Calculated properties

anatase titania, under +0.75% of biaxial strain in the (001) plane by HSEsol -> calculated largest energy gap near the Fermi level 3.437 eV, calculated energy separation between the highest filled and lowest empty states 3.437 eV; vs experimental value: unstrained TiO2 (anatase, I41/amd): band gap = 3.2 eV (bulk value)
Al$_3$AsInPSb$_2$ in Pmm2 by HSE06@PBE -> calculated largest energy gap near the Fermi level 1.099 eV, calculated energy separation between the highest filled and lowest empty states 1.099 eV
ScBiSb2Te6, Pb substituting for Sb (site 1 of 2) in a sheet, 1 in 4 by HSE06 -> calculated largest energy gap near the Fermi level 1.163 eV, calculated energy separation between the highest filled and lowest empty states 0.000 eV
Al$_2$GaInO$_6$ in R3, neutral missing In atom (V$_{In}$), 40-atom cell by r²SCAN -> calculated largest energy gap near the Fermi level 3.049 eV, calculated energy separation between the highest filled and lowest empty states 0.097 eV
CdHg$_2$Te$_5$Zn$_2$ in Imm2 by r²SCAN -> calculated largest energy gap near the Fermi level 0.585 eV, calculated energy separation between the highest filled and lowest empty states 0.585 eV
ordered Sn$_{0.5}$Ge$_{0.5}$O$_2$ in Pnc2, neutral Sn-on-Ge antisite (Sn$_{Ge}$), 24-atom cell by HSE06@PBE -> calculated largest energy gap near the Fermi level 3.403 eV, calculated energy separation between the highest filled and lowest empty states 3.403 eV
ordered In$_{0.5}$Ga$_{0.5}$Se, two-dimensional crystal by HSE03 -> calculated largest energy gap near the Fermi level 2.158 eV, calculated energy separation between the highest filled and lowest empty states 2.158 eV
NbO$_8$TaY$_2$ in C2, P dopant on an O site (P$_{O}$) (site 2 of 4), 6.25% P by HSE06@PBE -> calculated largest energy gap near the Fermi level 1.778 eV, calculated energy separation between the highest filled and lowest empty states 1.535 eV, total spin magnetic moment of the cell 1 μB, highest spin moment of any atom 0.264 μB
hexagonal Al1 Ga1 In2 O6 in P-6m2 by r2SCAN+D3(BJ) -> calculated largest energy gap near the Fermi level 2.570 eV, calculated energy separation between the highest filled and lowest empty states 2.570 eV
CsH$_6$KMn in F$\bar{4}$3m by r²SCAN -> calculated largest energy gap near the Fermi level 3.433 eV, calculated energy separation between the highest filled and lowest empty states 3.433 eV
Mg$_2$O$_8$Sn$_3$ in P6$_3$mc by PBE+D3 -> calculated largest energy gap near the Fermi level 2.068 eV, calculated energy separation between the highest filled and lowest empty states 2.068 eV
Cs$_2$F$_6$GaLi in P$\bar{3}$m1, neutral missing Cs atom (V$_{Cs}$), 30-atom cell by PBEsol+D3(BJ) -> calculated largest energy gap near the Fermi level 6.518 eV, calculated energy separation between the highest filled and lowest empty states 0.000 eV
ordered Mg$_{0.8}$Zn$_{0.2}$O in C2/m, Cu dopant on a Mg site (Cu$_{Mg}$) (site 2 of 2), 1 in 20 by PBE0 (remark: doubtful) -> calculated largest energy gap near the Fermi level 4.191 eV
4H-SiC in P63mc, B substituting for C (site 2 of 2), 1 in 16 by vdW-DF-C09 -> calculated largest energy gap near the Fermi level 1.480 eV, calculated energy separation between the highest filled and lowest empty states 0.000 eV; vs experimental value: undoped SiC (4H, P63mc): band gap = 3.26 eV (indirect)
ordered AlP$_{0.375}$As$_{0.625}$ in Cm, neutral As-on-P antisite (As$_{P}$) (site 2 of 3), 32-atom cell by PBE+D3(BJ) -> calculated largest energy gap near the Fermi level 1.400 eV, calculated energy separation between the highest filled and lowest empty states 1.400 eV
Al$_2$GaInN$_4$ in P$\bar{4}$2m, neutral N self-interstitial (N$_{i}$), 32-atom cell by HSE06@PBE (remark: doubtful) -> calculated largest energy gap near the Fermi level 2.069 eV